Computed values

Task: estimate the HSE12 result for a sheet of SnGaTe (R-3m, No. 166) (1 layer) (remark: doubtful).
Answer: theoretical minimum direct band gap 0.224 eV

Q: What does HSE06+D3 give for Hf₅SSe₈Te (Cm, No. 8)?
A: The theoretical minimum direct band gap is 1.541 eV.

Q: What does MGGAC give for CdSbSe₂I (110) (C2/m, No. 12) (7.9 Å film)?
A: The theoretical minimum direct band gap is 2.506 eV.

Q: What does HSE06 give for Zn₂Pb₃S₂Te₃ (Cm, No. 8)?
A: The theoretical minimum direct band gap is 1.510 eV.

Q: What does r2SCAN give for Al₃Ga₂P₅ (C2, No. 5)?
A: The theoretical minimum direct band gap is 2.419 eV.

Task: estimate the LDA result for a sheet of AlInS₃ (C2/m, No. 12) (1 layer).
Answer: theoretical minimum direct band gap 1.911 eV

Task: estimate the GW (G0W0@PBEsol) result for a sheet of Al₂Mg₂Se₅ (P-3m1, No. 164) (1 layer).
Answer: theoretical minimum direct band gap 2.990 eV

Task: estimate the TASK result for the (0001) surface of MgNiO3 (R-3) (4.5 Å film).
Answer: theoretical minimum direct band gap 1.857 eV

Task: estimate the HSE06 result for YHOS (010) (P2₁/m, No. 11) (7.7 Å film).
Answer: theoretical minimum direct band gap 4.132 eV

Task: estimate the TM result for ZnCu₂SiSSe₃ (010) (Cm, No. 8) (15.4 Å film).
Answer: theoretical minimum direct band gap 1.137 eV

Task: estimate the HSE06 result for Cd₄S₃Te (010) (Cm, No. 8) (8.5 Å film).
Answer: theoretical minimum direct band gap 2.546 eV

Task: estimate the PBEsol result for Hg₂CuBS₄ (100) (I-4, No. 82) (10.9 Å film).
Answer: theoretical minimum direct band gap 0.796 eV

Task: estimate the PBEsol result for ZnBeS₂ (Pmn2₁, No. 31).
Answer: theoretical minimum direct band gap 2.711 eV

Task: estimate the HSE06 result for PdBa₂Se (11-20) (R-3m, No. 166) (4.6 Å film).
Answer: theoretical minimum direct band gap 1.488 eV

Q: What does HSE06 give for Ag₃AsS₄ (100) (Pmn2₁, No. 31) (11.6 Å film)?
A: The theoretical minimum direct band gap is 2.281 eV.

Q: What does HISS give for Ca₂NCl (11-20) (P6₃/mmc, No. 194) (5.4 Å film)?
A: The theoretical minimum direct band gap is 1.847 eV.

Task: estimate the HISS result for α-OsP₄ (P2₁/c, No. 14).
Answer: theoretical minimum direct band gap 2.111 eV
Experiment gives OsP4 (h, triclinic, P-1) a band gap of 0.6 eV (powder, 450 to 500 K, thermal gap, twice the resistivity activation energy, resistivity vs temperature).

Task: estimate the HSEsol result for a (11-20) film of LuFrSe₂ (about 8 Å thick (on the ordered crystal's own axes), with Tl for the outermost Fr).
Answer: theoretical minimum direct band gap 2.208 eV

Q: What does HISS give for AuNaO₂ (100) (Cmcm, No. 63) (7.2 Å film)?
A: The theoretical minimum direct band gap is 4.172 eV.

Task: estimate the HSE03 result for RbLi2AcBi2 (P-3m1).
Answer: theoretical minimum direct band gap 1.092 eV

Task: estimate the HSE06@PBE result for a sheet of SnPbTe₂ (Amm2, No. 38) (3 layers).
Answer: theoretical minimum direct band gap 0.715 eV

Q: What does HSE06 give for Ca₄SrO₅ (C2/m, No. 12)?
A: The theoretical minimum direct band gap is 5.479 eV.

Task: estimate the PBEsol result for Al₂GaAs₂Sb (010) (Imm2, No. 44) (12.4 Å film).
Answer: theoretical minimum direct band gap 1.093 eV

Q: What does HISS give for CuIrO₄ (110) (I4₁md, No. 109) (4.4 Å film) (remark: doubtful)?
A: The theoretical minimum direct band gap is 0.286 eV.